First-principles data

formula; theory; remark; result
the a fault with a vector of about [0.44 -0.38 0.5], which began as the Ni-rich antiphase boundary on (2 1 0) with displacement vector 1/2[1 -1 1] in CsCl-type NiAl; PBEsol; "not checked against measurements; it slid to another displacement vector as it relaxed"; antiphase boundary energy at the chemical potential of elemental Al 1.555 J/m²
fault with a displacement of approximately [0.57 -0.57 0.57] that started as the 1/2[1 1̄ 1] antiphase boundary on the (1 2 1) plane of CsCl-type ScAl; PBEsol; "not checked against measurements; it slid to another displacement vector as it relaxed"; antiphase boundary (APB) energy 0.486 J/m²
Sc-rich antiphase boundary on (1 0 0) with displacement vector 1/2[1 -1 0] in L12 Al3Sc; RPBE; not checked against measurements; antiphase boundary energy at the chemical potential of elemental Al 0.892 J/m²
Pt-rich antiphase boundary on (1 1 1) with displacement vector 1/2[1 0 0] in fluorite PtAl2; PBEsol; not checked against measurements; antiphase boundary energy at the chemical potential of elemental Al 0.437 J/m²
Mo-rich antiphase boundary on (0 0 1) with displacement vector 1/3[0 0 -1] in C11b MoSi2; r²SCAN; not checked against measurements; antiphase boundary energy at the chemical potential of elemental Si 2.133 J/m²
Al-rich antiphase boundary on (1 0 0) with displacement vector 1/2[1 -1 0] in L12 Al3Lu; PBEsol; not checked against measurements; antiphase boundary energy at the chemical potential of elemental Al 0.358 J/m²
Co-rich antiphase boundary on (1 1 1) with displacement vector 1/2[1 0 0] in fluorite CoSi2; r²SCAN; not checked against measurements; antiphase boundary energy at the chemical potential of elemental Si 0.436 J/m²
(3 1 0)-plane anti-phase boundary produced by a 1/2[1 1̄ 1] translation in IrAl (structure type CsCl); PBEsol; not checked against measurements; antiphase boundary (APB) energy 2.004 J/m²
the antiphase boundary on (0 0 1) with displacement vector 1/2[1 -1 0] in L12 Al3Li; RPBE; not checked against measurements; antiphase boundary (APB) energy 0.079 J/m²